| Compound | Space group | System | Method | Remark | Result |
|---|---|---|---|---|---|
| AuAl2 | Fm-3m | free-standing 1.06 nm thick (110) film, 5-monolayer film, J ∥ [001], 300 K | PBEsol on rescaled r2SCAN geometries | not checked against measurements | ballistic conductance per width 9.23 G₀/nm; ballistic conductance per cross-sectional area 0.674 ×10¹⁵ S/m²; ratio to the bulk's ballistic conductance per area 0.909; ratio to the bulk's conductivity (at the same constant relaxation time) 0.637 |
| Nb | Im-3m | free-standing 1.82 nm thick (111) film, 19-monolayer film, J ∥ [1-21], 300 K | PBEsol on rescaled r2SCAN geometries | not checked against measurements; functionals differ widely on its moments | ballistic conductance per width 15.2 G₀/nm; ballistic conductance per cross-sectional area 0.652 ×10¹⁵ S/m²; ratio to the bulk's ballistic conductance per area 0.339; ratio to the bulk's conductivity (at the same constant relaxation time) 0.140 |
| CuAl2 | I4/mcm | free-standing 3.11 nm thick (110) film, atomic layers: 29, termination: Al on both faces, as-cut spacing to next Al layer: 1.35 Å, adsorbate: ordered O on top face, coverage: 4.9 atoms/nm², temperature: 300 K, transport direction: [001] | RPBE on rescaled r2SCAN geometries | not checked against measurements | ballistic conductance per width 27.6 G₀/nm; ballistic conductance per cross-sectional area 0.674 ×10¹⁵ S/m²; ratio to the bulk's ballistic conductance per area 0.597; ratio to the bulk's conductivity (at the same constant relaxation time) 0.426; ratio to the clean film's ballistic conductance (along the same crystal direction) 0.762 |
| Os2Al3 | I4/mmm | free-standing 1.76 nm thick (110) film, 8-monolayer film, J ∥ [1-1-1], 300 K | PBEsol on rescaled r2SCAN geometries | not checked against measurements | ballistic conductance per width (Fermi level shifted by -0.2 eV) 9.44 G₀/nm; ballistic conductance per width (Fermi level shifted by -0.1 eV) 8.93 G₀/nm; ballistic conductance per width (Fermi level shifted by +0.1 eV) 6.44 G₀/nm; ballistic conductance per width (Fermi level shifted by +0.2 eV) 5.76 G₀/nm |
| Co | P63/mmc | free-standing 3.96 nm thick (0001) film, 20-monolayer film, J ∥ [1-100], 300 K | RPBE on rescaled PBEsol geometries | not checked against measurements | ballistic conductance per width (Fermi level shifted by -0.2 eV) 51.8 G₀/nm; ballistic conductance per width (Fermi level shifted by -0.1 eV) 53.5 G₀/nm; ballistic conductance per width (Fermi level shifted by +0.1 eV) 55.8 G₀/nm; ballistic conductance per width (Fermi level shifted by +0.2 eV) 58.2 G₀/nm |
| Pd2Si | P-62m | free-standing 0.19 nm thick (0001) film, 1 atomic layer, both faces Pd/Si-terminated and cut 1.75 Å above the next Pd/Si layer, 300 K, current along [1-100] | PBEsol on rescaled r2SCAN geometries | not checked against measurements | ballistic conductance per width (Fermi level shifted by -0.2 eV) 2.91 G₀/nm; ballistic conductance per width (Fermi level shifted by +0.1 eV) 3.66 G₀/nm |
| PdSi | Pnma | free-standing 0.52 nm thick (010) film, 3-monolayer film, J ∥ [100], 300 K | RPBE on rescaled r2SCAN geometries | not checked against measurements | ballistic conductance per width 2.60 G₀/nm; ballistic conductance per cross-sectional area 0.385 ×10¹⁵ S/m²; ratio to the bulk's ballistic conductance per area 0.663; ratio to the bulk's conductivity (at the same constant relaxation time) 0.315 |
| Al3Zr | I4/mmm | free-standing 1.27 nm thick (110) film, D0₂₃, 9 layers, double-sided Al termination, 300 K, conduction along [1-1-1] | RPBE on rescaled r2SCAN geometries | not checked against measurements | ballistic conductance per width 4.85 G₀/nm; ballistic conductance per cross-sectional area 0.292 ×10¹⁵ S/m²; ratio to the bulk's ballistic conductance per area 0.958; ratio to the bulk's conductivity (at the same constant relaxation time) 0.843 |
| NbP | I41md | free-standing 0.67 nm thick (100) film, 4 atomic layers, with 2.6 Cl atoms/nm² adsorbed in an ordered layer on the top face, 300 K, current along [010] | r²SCAN | not checked against measurements | ballistic conductance per width (Fermi level shifted by -0.2 eV) 3.44 G₀/nm; ballistic conductance per width (Fermi level shifted by -0.1 eV) 3.28 G₀/nm; ballistic conductance per width (Fermi level shifted by +0.1 eV) 3.61 G₀/nm; ballistic conductance per width (Fermi level shifted by +0.2 eV) 3.25 G₀/nm |
| RhSi | Pnma | free-standing 0.31 nm thick (010) film, 2-monolayer film, J ∥ [100], 300 K | RPBE on rescaled r2SCAN geometries | not checked against measurements; very sensitive to the Fermi level | ballistic conductance per width 1.38 G₀/nm; ballistic conductance per cross-sectional area 0.342 ×10¹⁵ S/m²; ratio to the bulk's ballistic conductance per area 2.96; ratio to the bulk's conductivity (at the same constant relaxation time) 5.95 |
| Ta2Si | I4/mcm | free-standing 0.78 nm thick (101) film, 12-atomic-layer slab, both surfaces Ta-terminated, unrelaxed spacing of 0.34 Å to the subsurface Si layer, T = 300 K, transport along [1-1-1] | RPBE on rescaled r2SCAN geometries | not checked against measurements | ballistic conductance per width (Fermi level shifted by -0.2 eV) 3.83 G₀/nm; ballistic conductance per width (Fermi level shifted by -0.1 eV) 4.09 G₀/nm; ballistic conductance per width (Fermi level shifted by +0.1 eV) 3.76 G₀/nm; ballistic conductance per width (Fermi level shifted by +0.2 eV) 3.80 G₀/nm |
| PtAl2 | Fm-3m | free-standing 1.46 nm thick (110) film, 7-monolayer film, J ∥ [001], 300 K | RPBE on rescaled r2SCAN geometries | not checked against measurements | ballistic conductance per width 13.2 G₀/nm; ballistic conductance per cross-sectional area 0.690 ×10¹⁵ S/m²; ratio to the bulk's ballistic conductance per area 0.768; ratio to the bulk's conductivity (at the same constant relaxation time) 0.554 |
| ScAl | Pm-3m | free-standing 1.85 nm thick (111) film, 19-atomic-layer slab, Al termination on both surfaces, 300 K, current ∥ [10-1] | PBEsol on rescaled r2SCAN geometries | not checked against measurements | ballistic conductance per width (Fermi level shifted by -0.2 eV) 6.58 G₀/nm; ballistic conductance per width (Fermi level shifted by -0.1 eV) 6.47 G₀/nm; ballistic conductance per width (Fermi level shifted by +0.1 eV) 4.72 G₀/nm; ballistic conductance per width (Fermi level shifted by +0.2 eV) 5.92 G₀/nm |
| Al3Ti | I4/mmm | free-standing 1.37 nm thick (112) film, D022 structure, 6 atomic layers, 300 K, current along [11-1] | r²SCAN | not checked against measurements; magnetic here, unlike the bulk, perhaps spuriously; functionals differ widely on its moments | ballistic conductance per width (Fermi level shifted by -0.2 eV) 7.19 G₀/nm; ballistic conductance per width (Fermi level shifted by -0.1 eV) 6.60 G₀/nm; ballistic conductance per width (Fermi level shifted by +0.1 eV) 5.21 G₀/nm; ballistic conductance per width (Fermi level shifted by +0.2 eV) 5.52 G₀/nm |
| OsSi | Pm-3m | free-standing 0.44 nm thick (100) film, 3-atomic-layer slab, Si termination on both surfaces, 300 K, current ∥ [011] | PBEsol + non-self-consistent spin-orbit coupling on rescaled r2SCAN geometries | not checked against measurements | ballistic conductance per width (Fermi level shifted by -0.2 eV) 5.67 G₀/nm; ballistic conductance per width (Fermi level shifted by -0.1 eV) 4.37 G₀/nm; ballistic conductance per width (Fermi level shifted by +0.1 eV) 4.93 G₀/nm; ballistic conductance per width (Fermi level shifted by +0.2 eV) 4.82 G₀/nm |
| HfN | Fm-3m | free-standing 0.64 nm thick (110) film, 4-monolayer film, J ∥ [1-10], 300 K | RPBE on rescaled r2SCAN geometries | not checked against measurements; functionals differ widely on its moments; another spin state competes | ballistic conductance per width 6.25 G₀/nm; ballistic conductance per cross-sectional area 0.752 ×10¹⁵ S/m²; ratio to the bulk's ballistic conductance per area 0.665; ratio to the bulk's conductivity (at the same constant relaxation time) 0.389; share of the ballistic conductance in the majority spin channel 62 % |
| Pt2Si | I4/mmm | free-standing 1.32 nm thick (101) film, 12-atomic-layer slab, both surfaces Pt-terminated, unrelaxed spacing of 0.82 Å to the subsurface Si layer, T = 300 K, transport along [010] | r²SCAN | not checked against measurements | ballistic conductance per width (Fermi level shifted by -0.2 eV) 6.60 G₀/nm; ballistic conductance per width (Fermi level shifted by -0.1 eV) 6.31 G₀/nm; ballistic conductance per width (Fermi level shifted by +0.1 eV) 8.09 G₀/nm; ballistic conductance per width (Fermi level shifted by +0.2 eV) 8.29 G₀/nm |
| Nb3Al | Pm-3n | free-standing 0.64 nm thick (110) film, 7-atomic-layer slab, both surfaces Nb-terminated, unrelaxed spacing of 0.92 Å to the subsurface Al layer, T = 300 K, transport along [001] | PBEsol on rescaled r2SCAN geometries | not checked against measurements | ballistic conductance per width 3.89 G₀/nm; ballistic conductance per cross-sectional area 0.472 ×10¹⁵ S/m²; ratio to the bulk's ballistic conductance per area 0.488; ratio to the bulk's conductivity (at the same constant relaxation time) 0.512 |
| ZrSi2 | Cmcm | free-standing 0.84 nm thick (110) film, 14 atomic planes, both surfaces truncated at the Si plane 0.37 Å above the next Si plane, current in the [1-10] direction at 300 K | PBEsol + non-self-consistent spin-orbit coupling on rescaled r2SCAN geometries | not checked against measurements | ballistic conductance per width 2.81 G₀/nm; ballistic conductance per cross-sectional area 0.263 ×10¹⁵ S/m²; ratio to the bulk's ballistic conductance per area 1.09; ratio to the bulk's conductivity (at the same constant relaxation time) 0.568 |